CaSc2O3 (P-3m1) was studied in r²SCAN, where its density equals 4.19 g/cm³, its decomposition energy ΔEd (compound minus competing phases) equals 94 meV atom⁻¹, its cohesive energy equals 6.25 eV atom⁻¹ and its electronic DOS g(EF) equals 0.29 per eV per atom.
PtV2Te3 (R-3m) was studied in r²SCAN+rVV10, where its density equals 8.24 g/cm³, its decomposition energy ΔEd (compound minus competing phases) equals 147 meV atom⁻¹, its cohesive energy equals 4.34 eV atom⁻¹ and its electronic DOS g(EF) equals 0.50 per eV per atom.
Within r²SCAN, tetragonal SrCr3Ga5 (P4/nmm) is found to have a density of 6.03 g/cm³, a decomposition energy ΔEd (compound minus competing phases) of 63 meV atom⁻¹, a cohesive energy of 3.17 eV atom⁻¹ and an electronic DOS g(EF) of 0.32 per eV per atom.
Within r²SCAN+rVV10, CrNbRuSe6 (C2/m) is found to have a density of 6.31 g/cm³, a decomposition energy ΔEd (compound minus competing phases) of 45 meV atom⁻¹, a cohesive energy of 4.43 eV atom⁻¹ and an electronic DOS g(EF) of 0.26 per eV per atom.
tetragonal MgPdTe2 (P4/mmm) (spin polarisation off) was studied in r²SCAN, where its density equals 6.82 g/cm³, its cohesive energy equals 3.18 eV atom⁻¹ and its electronic DOS g(EF) equals 0.313 per eV per atom.
cubic LiCdIn3Bi4 (P-43m) was studied in r²SCAN+rVV10, where its density equals 7.05 g/cm³, its decomposition energy ΔEd (compound minus competing phases) equals 9 meV atom⁻¹, its cohesive energy equals 2.47 eV atom⁻¹ and its electronic DOS g(EF) equals 0.02 per eV per atom.
Within r²SCAN, monoclinic Sr3La2Sb4 (Pc) is found to have a density of 5.35 g/cm³, a decomposition energy ΔEd (compound minus competing phases) of 30 meV atom⁻¹ and a cohesive energy of 3.97 eV atom⁻¹.
Within r²SCAN, Sr2Al2TiO7 (P-421m) is found to have a density of 3.78 g/cm³, a decomposition energy ΔEd (compound minus competing phases) of 52 meV atom⁻¹ and a cohesive energy of 6.27 eV atom⁻¹.